DFT results

r2SCAN run on Hg₃ZrS₂F₆ [#164] finished: zirconium electric field gradient (Vzz) = 1.69 ×10²¹ V/m², zirconium electric field gradient (EFG) asymmetry parameter = 0.00, Zr quadrupolar coupling magnitude = 7.20 MHz, highest zero-field quadrupole resonance frequency of the Zr nuclei = 2.16 MHz, sulfur electric field gradient (Vzz) = -5.67 ×10²¹ V/m², sulfur electric field gradient (EFG) asymmetry parameter = 0.00
r2SCAN run on La2RhCu3As4 [P-4m2] finished: lanthanum electric field gradient (Vzz) = 2.01 ×10²¹ V/m², lanthanum electric field gradient (EFG) asymmetry parameter = 0.23, La quadrupolar coupling magnitude = 9.99 MHz, highest zero-field quadrupole resonance frequency of the La nuclei = 2.13 MHz, rhodium electric field gradient (Vzz) = 1.58 ×10²¹ V/m², rhodium electric field gradient (EFG) asymmetry parameter = 0.00